crystal; case; theory; remark; common logarithm of the rate in s⁻¹ per empty site for crossing the barrier from the gas at 1 Torr and 25 °C; common logarithm of the rate in s⁻¹ per empty site for crossing the barrier from the gas at 1 Torr and 250 °C; common logarithm of the rate in s⁻¹ per empty site for crossing the barrier from the gas at 1 Torr and 600 °C
SiO2 (amorphous, OH surface density 4.1/nm²); "etch step (*O)2SiF2 + H(g) → (*O)SiHF2 + *O• (H• breaking the Si-O back bond, from the Si side; once the site has reacted with 1 HF), site with one Si initially coordinated to two F (1.57, 1.58 Å) and two O (1.60, 1.61 Å), cleavage of its 1.61 Å bond, 1.45 nm² surface cell"; transition-state theory on r2SCAN+rVV10; "this method missed its lab check on barriers; a lower path may exist; one patch of a glass that a learned potential made; one site of one small amorphous model; semilocal DFT tends to lower or remove radicals' barriers; the saddle may be that of another motion; the surface is metastable, as it has a lower form"; -33.7; -17.1; -8.3